First-principles data

With HSE06+D3(BJ), we obtain for orthorhombic VMoNb<sub>2</sub>S<sub>8</sub> (Pmm2, #25) a density of states within about 0.4 eV of the Fermi level of 0.137 states/eV per atom and a largest spin moment on one atom of 1.414 μB. With OFR2, we obtain for tetragonal TiZr<sub>2</sub>Si<sub>2</sub> (P4/mbm, #127) a formation energy of -0.86 eV/atom. With PBEsol, we obtain for tetragonal MgCu2SiTe4 (I-42m) a calculated band gap of 0.69 eV. With PET-MAD-S 1.6 (machine-learned potential), we obtain for trigonal PbMg<sub>2</sub>Cl<sub>6</sub> (P-31m, #162) a formation energy of -1.90 eV/atom. Calculations on monoclinic Au<sub>4</sub>CdMg<sub>3</sub>Ba<sub>3</sub> (Cm, #8) with WC yield a density of states within about 0.4 eV of the Fermi level of 0.534 states/eV per atom. With QSGW, we obtain for tetragonal TiHfPb<sub>2</sub>O<sub>6</sub> (P4/mmm, #123) a calculated smallest direct gap of 3.221 eV and a median energy of the optical transitions of 7.617 eV. With LDA, we obtain for Ta2Si2CGe3 (Cmm2) a calculated band gap of 0.00 eV. With LDA, we obtain for hexagonal MoSe<sub>2</sub> (P-6m2, #187) (P = 1.5 GPa) an onset of strong absorption (10 per μm) of 1.793 eV, a reflectance at 589 nm of 45.62 %, a refractive index at 589 nm of 4.914, an extinction coefficient at 589 nm of 1.082, a refractive index at 193 nm of 1.257 and an extinction coefficient at 193 nm of 2.305. In experiments on MoSe2 (2H, P63/mmc) at ambient pressure, the refractive index is 4.93 (at 590 nm, Kramers-Kronig reflectivity).